Simulation summary

1. reaction Sc(N(CH3)2)2* → Sc(CH3NCH2)(N(CH3)2)* + H* on Al/Sc-terminated Al3Sc(111): RPBE//rev-vdW-DF2 reaction barrier measured from the adsorbed reactant 0.94 eV